At the ωB97M-V/C-PCM//B3LYP-D4 level, the aqueous reaction Si(OH)3(SiH2CH3) + H2O → SiH3(CH3) + Si(OH)4 (undissociated molecules at 1 mol/L in pure water, no explicit solvent) (remark: checked against only a few measurements) shows a free energy of reaction ΔGr (T = 25 °C) of -137.5 kJ/mol.

At the scalar-relativistic Hartree-Fock level, an isolated system of one neutral nitrogen atom and one neutral indium atom (lowest electronic state found, head-on collision, by centre-of-mass energy) (remark: not checked against measurements) shows a minimum internuclear distance at a collision energy of 1 eV of 1.822 Å, a minimum internuclear distance at a collision energy of 3 eV of 1.657 Å, a minimum internuclear distance at a collision energy of 10 eV of 1.410 Å, a minimum internuclear distance at a collision energy of 30 eV of 1.148 Å, a minimum internuclear distance at a collision energy of 100 eV of 0.872 Å and a minimum internuclear distance at a collision energy of 300 eV of 0.652 Å.

At the ωB97X-D3(BJ) level, gaseous AlMe(OSiH3)⁺ (singlet, cation of: methyl(siloxo)aluminium) shows an Al partial atomic charge (Hirshfeld) of 1.03 e, a total Hirshfeld charge of the methyl group of 0.06 e and a Hirshfeld charge on the siloxo ligand of -0.10 e.

At the r2SCAN meta-GGA level, a substitutional Cu dopant in C (Fd-3m) (net spin 2 μB at charge -1 and 1 μB at charge -2) (remark: the carrier changes its orbital on the way; from an extrapolated curve; such barriers missed their lab check, and real ones can be far lower) shows an electron capture barrier Eb (classical, CCD, initial charge state q = -1) of 0.76 eV.

According to r2SCAN meta-GGA, the C interstitial paired with the H interstitial in diamond cubic Si (charge -1) (remark: such values missed their lab check; one k-point can split like atoms by about 0.3 eV; the frozen core may make Si's shifts 10 to 20% too large) has an initial-state Si 2p core-level shift ΔEB with respect to the perfect crystal for the atom at 3.1 Å from the defect centre of -0.11 eV, an initial-state Si 2p core-level shift ΔEB with respect to the perfect crystal for the atom at 3.3 Å from the defect centre of -0.25 eV, an initial-state Si 2p core-level binding-energy shift relative to the perfect crystal, averaged over 2 atoms 3.5 Å from the defect center of -0.14 eV, an initial-state Si 2p core-level shift ΔEB with respect to the perfect crystal for the atom at 3.6 Å from the defect centre of -0.15 eV, an initial-state ΔBE(Si 2p) w.r.t. perfect crystal (one atom at r = 3.9 Å from defect center, 3rd highest value of 3 site types at this r) of -0.51 eV and an initial-state Si 2p core-level binding energy shift relative to the pristine crystal for an atom 3.9 Å from the defect center (2nd highest value among 3 inequivalent site types at that distance) of -0.36 eV.

According to B2GP-PLYP-D3(BJ)//ωB97X-D3(BJ), the gas-phase dissociation MoCpMe → MoMe + Cp (remark: not checked against measurements) has a bond dissociation energy (BDE) at 0 K of 3.54 eV.

At the PBE0-D3(BJ)/SMD//B3LYP-D4 level, the oxidation of a model Si(100) site by H2O2 in water (Si-Si bond of SiH2-Si, edge of a Si10 cage with H caps) (3 further explicit waters, etchant at 1 mol/L, multistep oxidation) (remark: this method missed its lab check; the change with temperature is unreliable; a lower path may exist) shows a log10 of the per-bond transition state theory rate in s⁻¹ at 80 °C in 1 M etchant of -7.2.

At the r2SCAN meta-GGA level, a Si dangling bond (backed by three Si) near the interface of SiO2 on Si0.75Ge0.25(001) strained to Si (0.8 Å into the Si0.75Ge0.25 from interface 2, total charge 0, reaction: Si-H → bare Si + H in a nearby bond) (remark: one path at one site in one model; the same calculation in HSE06 missed its lab check) shows a barrier for the forward reaction of 2.34 eV.

At the r2SCAN meta-GGA level, a Bi atom occupying an In lattice site in c-In2O3 (charge +2, on the In site with 6 O at 2.18 Å) (remark: such values missed their lab check, which had only other elements) shows an initial-state In 3d core-level binding-energy shift relative to the perfect crystal, averaged over 6 atoms 3.4 Å from the defect center of 0.85 eV and an initial-state In 3d core-level binding-energy shift relative to the perfect crystal, averaged over 3 atoms 3.9 Å from the defect center of 0.67 eV.

At the transition-state theory with Eckart tunneling on PW6B95-D3(BJ)//ωB97X-D3(BJ) level, CrO2Cl2 + Si2H6 → CrH(O)2Cl + SiH3SiH2Cl (gas-phase ligand exchange) (remark: not checked against measurements) shows a common logarithm of the high-pressure limiting rate coefficient in cm³ molecule⁻¹ s⁻¹ at 100 °C of -27.6, a common logarithm of the high-pressure limiting rate coefficient in cm³ molecule⁻¹ s⁻¹ at 200 °C of -24.8, a common logarithm of the high-pressure limiting rate coefficient in cm³ molecule⁻¹ s⁻¹ at 300 °C of -22.9 and a common logarithm of the high-pressure limiting rate coefficient in cm³ molecule⁻¹ s⁻¹ at 400 °C of -21.6.

According to HSE06 ΔSCF on r2SCAN+rVV10 geometries, an O atom (in C6H17N2OZr; bonded to H and Zr; accepting an H bond from O) of the adsorbed product of the step O-Zr(NEtMe)3* + H2O → O-Zr(NEtMe)2(OH)* + HNEtMe (earlier: Zr(NEtMe)4 binds at O-H and loses NEtMe as HNEtMe) on α-cristobalite SiO2 (101) with silanol number αOH = 4.9 nm⁻² (single silanols) (coverage 0.61 per nm²) (remark: its lab check passed, but had no case like this; the product may have lower forms) has an O 1s binding energy (referenced to the vacuum level of the adsorbate-free surface, calibrated to one measured line) of 536.97 eV and a XPS chemical shift of O 1s from the substrate component of -0.98 eV.

According to a collision-limit estimate on CCSD(T)//PBE0-D3(BJ), the gas-phase reaction LaCl2(OMe) → LaCl2 + OMe (remark: not checked against measurements) has an upper-limit estimate of log10(k∞ / s⁻¹) at T = 200 °C of -36.3, an upper-limit estimate of log10(k∞ / s⁻¹) at T = 300 °C of -26.8 and an upper-limit estimate of log10(k∞ / s⁻¹) at T = 400 °C of -20.2.

At the B3LYP-D4/C-PCM level, the aqueous cleavage of the In-O bond of In(OH)2(H2O)-OZn(OH)(H2O)2 (a cluster model of an oxide of In, Ga, Zn or Sn, such as IGZO or ITO) by HF2⁻ (3 further explicit waters, etchant at 1 mol/L, a path on which the metal first binds the new group) (remark: this method missed its lab check; the metal has fewer neighbors than in many solids, so may react far more easily than its film; the metal may hold too few waters; ωB97M-V's barriers on metals are below measured ones; forms with a further bridge, which can be much lower, were left out) shows a free energy rise between the two structures that determine the ωB97M-V barrier (25 °C) of 25.4 kJ/mol.

According to r2SCAN+rVV10, the band of the scissor of NH2 bonded to Al (mixed with the scissor of NH2 bonded to Al and Mo; 5 modes per cell) at the reacting site after the step N-H* + MoO2Cl2 → N-MoO2Cl* + HCl on NH2/H-terminated AlN(10-10) (one NH2 on each surface Al, one H on each surface N) (0.9 nm² cell) (remark: the product may have lower forms) has a contribution of the assigned motion to the band of 77 %.

According to ωB97X-D3(BJ), the transition state of the gas-phase ligand exchange Ir(EtCp)(chd) + Al(CH3)3 → Ir(CH3)(chd) + Al(EtCp)(CH3)2 (singlet path, step 2 of 2; chd: 1,3-cyclohexadiene) has a r(Ir–C) of the scissile bond of 3.05 Å, a Mayer bond order of the Ir–C bond broken in the reaction of 0.08, a r(Al–C) of the scissile bond of 2.28 Å, a Mayer bond order of the Al–C bond broken in the reaction of 0.65, an iridium–carbon distance for the bond that the reaction forms of 2.20 Å and an Ir-C Mayer bond order (bond formed by the reaction) of 0.48.

According to optB86b-vdW on r2SCAN geometries, a Sn atom occupying a N lattice site in Ti2N (P42/mnm) (remark: not checked against measurements) has a dissolution energy of Sn with bulk Sn and N2 as reference states of 9.61 eV.

According to DFT-LDA, (La, Al) co-substituted perovskite CaTiO3 (2 La on Ca sites and 2 Al on Ti sites per 8 formula units) (one quasi-random cell, stress-free, space group P1, pseudocubic axes a ≤ b ≤ c) (remark: the same calculation in r2SCAN+rVV10 missed its lab check; the perovskite cell's tilts and polarity may come from its cation order; the cell is polar, so this may be a frozen ferroelectric's response) has a soft-mode frequency ωs in the a direction of 97 cm^-1, a frequency of the soft mode polarized along b of 113 cm^-1, a soft-mode frequency along the c axis of 143 cm^-1, an a-axis soft-mode contribution normalized to the a-axis ionic dielectric constant of 0.14, a Δε_soft/ε_ion along b of 0.22 and a soft-mode fraction of the ionic dielectric constant along c of 0.11.

At the r2SCAN+rVV10 level, the reaction GaMe3 → C3H8Ga* + H* (by C-H scission; GaMe3 = trimethylgallium) at a full inhibitor layer of butanethiol (bound by BuSH → C4H9S* + ½ H2; 5.9 per nm²) on bare Mo(110) (1.54 nm² cell) (remark: not checked against measurements) shows a reaction energy from the separated reactants to the adsorbed products of 0.95 eV.

According to LAK on r2SCAN geometries, a Zn atom (bonded to 4 O at 1.90 to 2.00 Å) in a-InZnO (In:Zn = 1:1) (defect-free, quenched sample 4) (remark: such values missed their lab check; a learned potential made the glass) has a ⁶⁷Zn NQCC (C_Q) of -13.6 MHz.

At the scalar-relativistic r2SCAN level, an isolated system of one neutral argon atom and one neutral indium atom (lowest electronic state found, spin-unrestricted) shows an expectation value of the total spin-squared operator S² at r = 0.6 Å of 0.95, an expectation value of the total spin-squared operator S² at r = 0.7 Å of 0.76, an expectation value of the total spin-squared operator S² at r = 0.8 Å of 0.76, an expectation value of the total spin-squared operator S² at r = 0.9 Å of 0.76, an expectation value of the total spin-squared operator S² at r = 1 Å of 0.76 and an expectation value of the total spin-squared operator S² at r = 1.1 Å of 0.76.

According to ωB97M-V/SMD//B3LYP-D4, aqueous-phase scission of the yttrium–oxygen bond in Y(OH)F(H2O)-OY(OH)2(H2O) (a molecular model for Y2O3) by H2O2 (whose oxygen–oxygen bond stays intact) (3 further explicit waters, etchant at 1 mol/L, a path on which the metal first binds the new group) (remark: this method missed its lab check; includes the metal's uptake of water; the metal may hold too few waters; forms with a further bridge, which can be much lower, were left out) has a G(reactant complex) − G(separated reactants) at 25 °C of -54.6 kJ/mol, a Gibbs free energy difference ΔG at 25 °C of transition state 1 (Y-O formation accompanied by H transfer) with respect to the sum of the isolated reactants of -39.4 kJ/mol, an intermediate free energy referenced to the free reactants (bond not yet broken, entering group other than water bonded to the metal, 25 °C) of -88.1 kJ/mol, a Gibbs free energy of TS2 (Y–O bond cleavage) relative to the separated reactants at 25 °C of -46.1 kJ/mol and a Gibbs free energy change from the separated reactants to the product complex at 25 °C of -49.3 kJ/mol.

According to ωB97X-D3(BJ), gaseous LaCl3(PH3)⁻ (doublet, anion of: trichloro(phosphine)lanthanum) has a La partial atomic charge (Hirshfeld) of 0.24 e, a lowest Cl Hirshfeld atomic charge of -0.44 e, a most positive stockholder (Hirshfeld) charge of any Cl atom of -0.41 e, a Hirshfeld fragment charge q(phosphine) of 0.02 e, an integrated spin density on the La atom (Hirshfeld partitioning) of 0.81 and a Hirshfeld spin population per Cl atom of 0.01.

At the r2SCAN meta-GGA level, an O atom (bonded to 3 In; to 4 In without the defect; 2.44 Å from the defect) at interstitial H (charge -1; as H on metal; nearest metals In at 1.8 Å, In at 2.5 Å, In at 2.9 Å, In at 3.2 Å and Zn at 3.3 Å) in amorphous indium gallium zinc oxide with an atomic ratio of In:Ga:Zn = 2:1:3 (remark: not checked against measurements; a learned potential made the glass; usually not the lowest form at this charge; without the cell's charged background, about 0.2 eV higher per unit of positive charge; with the core hole its sign may differ) shows an initial-state oxygen 1s core-electron binding energy minus its mean value in the film without defects of -0.45 eV and a ΔEB(O 1s, initial state) with respect to the same site in the defect-free cell of -0.61 eV.

According to PBEsol ΔSCF on r2SCAN+rVV10 geometries, a Si atom (in ClHSi; bonded to H and Cl, and to Co and Si of the surface) of reacted SiH2Cl2 (split into ClH2Si (on Co and Si) and Cl (on Co and Si)) on CoSi2(111) (bare, Si-Co-Si termination) (coverage 0.91 per nm²) (remark: not checked against measurements; other products may be lower) has a ΔBE(Si 2p3/2) vs. Si bonded to 2 H and 2 Cl in SiH2Cl2(g) after adding Φ of the adsorbate-free surface of -2.92 eV.

According to r2SCAN meta-GGA, an O vacancy holding one H in amorphous In-Ga oxide (In:Ga = 1:2) (charge -1, with H bonded to Ga at 1.70 Å, In at 2.00 Å, and 2.35 Å from the nearest O) (remark: a learned potential made the glass; this method's wavenumbers just missed their lab check) has a frequency of the highest harmonic H mode of 1538 cm^-1 and a QB(H) of -0.50 e.

According to rev-vdW-DF2, the reaction OC(O)C(O)O* → 2 CO2* on Cu(111) (remark: not checked against measurements) has an energy change of the surface reaction, each species adsorbed on its own of -0.87 eV.

At the r2SCAN with semicore states level, an In atom (bonded to 5 O at 2.05 to 2.23 Å) in a-InGaO (In:Ga = 3:1) (defect-free, quenched sample 2) (remark: such values missed their lab check, which had only other elements; a learned potential made the glass) shows a ¹¹⁵In quadrupole coupling C_Q (eQV_zz/h) of 196 MHz.

At the PBE0-D3(BJ)//ωB97X-D3(BJ) level, the reaction In(O2CH)3(g) + e⁻ → In(O2CH)2⁺(g) + O2CH⁻(g) + e⁻ (remark: not checked against measurements) shows an Eth (thermochemical, 0 K) of 8.07 eV.

At the r2SCAN+rVV10 level, initially clean cubic TaN(100) after adsorption of 15.6 O atoms per nm² (0.77 nm² cell) (remark: a rebuilt layer, which a real surface needn't reach; r2SCAN+rVV10's magnetism here may be an artefact; the slab may be too thin; the starting surface has a lower form) shows a mean net atomic charge (Bader) before modification, surface Ta that gains 3 added O neighbours of 1.90 e, a mean atoms-in-molecules (AIM) Bader charge after the modification for surface Ta having 3 added O in its coordination shell of 2.62 e, an initial mean bond distance to back-bonded N neighbours, intact bonds, for surface Ta that takes up 3 added O of 2.219 Å and a mean bond distance from surface Ta carrying 3 added O to its back-bonded N neighbours, intact bonds, after modification of 2.268 Å.

At the ωB97M-V/SMD//B3LYP-D4 with no outer waters level, [Hf(C3H6NO2)(OH)3(H2O)] dissolved in water (distorted octahedral, singlet, ligand bound by 1 amine N and 1 carboxyl O; ligand, in any protonation state: β-alaninate) shows an E(HOMO) of -10.107 eV, a lowest unoccupied MO energy (orbital may be spatially diffuse) of 0.675 eV, a continuum solvation free energy ΔG_solv of -192.8 kJ/mol and a total dipole moment of 14.72 D.

At the r2SCAN with HSE06 band edges level, an As atom occupying an O lattice site in hafnon (HfSiO4) (remark: the host's gap may be too narrow; this method missed its lab check) shows a (+/0) defect level above the top of the valence band of 3.20 eV, a (+/0) defect level below the bottom of the conduction band of 4.04 eV, a (0/-) defect level above the top of the valence band of 4.31 eV and a (0/-) defect level below the bottom of the conduction band of 2.94 eV.

At the r2SCAN meta-GGA level, an O vacancy holding one H in amorphous In-Zn oxide (In:Zn = 2:1) (charge -1, with H bonded to Zn at 1.74 Å, In at 1.95 Å, and 2.47 Å from the nearest O) (remark: a learned potential made the glass; this method's wavenumbers just missed their lab check) shows a frequency of the highest harmonic H mode of 1298 cm^-1 and a QB(H) of -0.47 e.